Compound, Space group, Functional, Result
Cs2MnAlTe4, Fddd, r2SCAN+rVV10, mean local plus induced spin moment per Mn atom 4 μB
La2Mg4FeRh, Amm2, DFT (r2SCAN), mean local plus induced spin moment per Fe atom 2.2 μB
ZnMnTeSe, R3m, DFT (r2SCAN), mean local plus induced spin moment per Mn atom 4.9 μB
Mn2CrF6, P4_2/mnm, r2SCAN+U, mean local plus induced spin moment per Mn atom 5 μB; mean local plus induced spin moment per Cr atom 4 μB
Cr2WF8, P-1, r2SCAN+U, mean local plus induced spin moment per Cr atom 4 μB; mean local plus induced spin moment per W atom 2 μB
KMnInF6, P-31c, r2SCAN+U, mean local plus induced spin moment per Mn atom 5 μB
Ac2OsO6, P2_1/c, DFT (r2SCAN), mean local plus induced spin moment per Os atom 2 μB
NiGeIrO6, P-31c, DFT (r2SCAN), mean local plus induced spin moment per Ni atom 1.87 μB; mean local plus induced spin moment per Ir atom 2.47 μB
Sr2TiMoO6, P21/c, r2SCAN+U, mean local plus induced spin moment per Mo atom 2 μB
KCrW2O8, P-3m1, r2SCAN+U, mean local plus induced spin moment per Cr atom 3 μB
PdVF6, P-1, r2SCAN+U, mean local plus induced spin moment per Pd atom 2 μB; mean local plus induced spin moment per V atom 1 μB
Mg3FeO4, Fmmm, DFT (r2SCAN), mean local plus induced spin moment per Fe atom 3.9 μB
Gd3CuSnS7, P63, DFT (r2SCAN), mean local plus induced spin moment per Gd atom 7 μB
Sr2FeRuO6, Fm-3m, DFT (r2SCAN), mean local plus induced spin moment per Fe atom 4.65 μB; mean local plus induced spin moment per Ru atom 2.82 μB
CsGdSiS4, P2_12_12_1, r2SCAN+rVV10, mean local plus induced spin moment per Gd atom 7 μB
KSrFeCl5, C2/c, r2SCAN+U+rVV10, mean local plus induced spin moment per Fe atom 4 μB